Simulation summary

orthorhombic PPdSc [Pnma] by MACE-MPA-0 (machine-learned potential) → Voigt–Reuss–Hill shear modulus 67.15 GPa, aggregate Young's modulus Y (VRH) 174.2 GPa, νH 0.297, speed of sound (longitudinal, polycrystalline) 6.078 km s⁻¹, polycrystalline transverse sound velocity 3.267 km s⁻¹, Debye temperature from elastic constants 430.6 K
Co2AlGe [P4/mmm], neutral Ge vacancy, 32-atom cell by DFT-LDA → density of states within about 0.4 eV of the Fermi energy 0.533 states/eV per atom
In4Al3As2Sb5 [Cm], Pb substituting for In (site 3 of 4), 1 in 12 by DFT (PBEsol) → substitutional energy 0.98 eV
Sc4Co [I4/m], (101) surface, 8.9 Å film by DFT-LDA → theoretical band-gap energy 0.00 eV
rhombohedral InLa3Ru [R3c], point defect Pb_In, 1 in 6 by DFT-LDA (remark: doubtful: it includes the strain energy of another functional's geometry) → substitutional energy -0.38 eV
orthorhombic ordered In0.625Ga0.375P0.375As0.625 [Pmm2], neutral point defect Vac_In (next to 2 As and 2 P), 32-atom cell, from the pure elements by DFT (PBEsol) → defect formation energy 3.29 eV
Au2Ga2ScY, thin (11-20)-oriented layer, about 9 Å thick, with Cu for the outermost Au by r2SCAN meta-GGA → work function φ 4.15 eV
monoclinic BiC2O3 [C2/m], neutral point defect Vac_O (5-fold site), 36-atom cell by r2SCAN+D3(BJ) → theoretical width of the largest electronic gap close to EF 1.569 eV, theoretical occupied-unoccupied gap 1.569 eV
rhombohedral Co7Ge3Si3Ti4 [R3m] by DFT (PBEsol) → density of states within about 0.4 eV of the Fermi energy 0.745 states/eV per atom
Zr6In2N [Fm-3m], (111) surface, 20.6 Å film by r2SCAN meta-GGA → surface energy 1.66 J m⁻²
monoclinic BaIrO6Sr2 [C2/m] by MACE-MPA-0 (machine-learned potential) → cell volume per atom 16.4 Å^3/atom
trigonal S3SnTeZr [P3m1], neutral point defect Vac_S (site 2 of 3), 24-atom cell by r2SCAN+D3(BJ) → average outward displacement of the defect's nearest neighbors 0.033 Å, maximum displacement of a host atom from its unrelaxed position 0.652 Å